Computed values

| crystal | symmetry | case | method | remark | result | expt. |
|---|---|---|---|---|---|---|
| BeTa₂ | No. 140 | - | PET-OMAD-S (machine-learned potential) | - | formation energy per atom -0.15 eV/atom | - |
| Ga2SeS | P3m1 | sheet, 3 layers | DFT-LDA | doubtful | valence band maximum below the vacuum level 5.80 eV | - |
| Cd2HgSTe2 | Imm2 | (010) surface, 8.9 Å film | DFT-LDA | - | valence band maximum below the vacuum level 5.27 eV | - |
| Ga₅PAs₄ | No. 160 | (112̄0) surface plane, 8.1 Å thick layer | DFT-LDA | - | valence band maximum below the vacuum level 5.11 eV | - |
| CdCl2-type CdBr2 | R-3m | - | DFT-LDA | - | calculated band gap 2.50 eV | band gap 4.5 eV |
| sphalerite-type CdTe | - | (110) surface plane, 4.7 Å thick layer | DFT-LDA | doubtful: it includes the strain energy of another functional's geometry | E_surf 0.29 J m-2 | - |
| HfZrO4 | C2/m | - | DFT (PBE) | - | formation energy per atom -3.37 eV/atom | - |
| SrMgSe₂ | No. 123 | (110) surface plane, 5.9 Å thick layer | DFT (PBEsol) | - | E_surf 0.29 J m-2 | - |
| InGa3Se4 | P3m1 | neutral Ga vacancy (site 1 of 3), 32-atom cell | PBE+D3(BJ) | - | mean outward NN displacement Δr around the defect -0.437 angstrom; largest atomic shift in the host crystal 0.850 angstrom | - |
| YSeH | P-6m2 | Ca substituting for Y, under +0.5% of biaxial strain in the (0001) plane (on the ordered crystal's own axes), 1 in 8 | DFT (PBE) | - | calculated maximum gap around the Fermi energy 1.577 eV; calculated occupied-unoccupied gap 0.000 eV | - |
| Zn₄CdHgS₆ | No. 6 | - | MACE-MPA-0+D3(BJ) (machine-learned potential) | - | volume per atom 21.4 Å³/atom | - |
| MgCd2SeTe2 | P3m1 | (11-20) surface, 8.9 Å film | MACE-MPA-0 (machine-learned potential) | - | E_surf 0.19 J m-2 | - |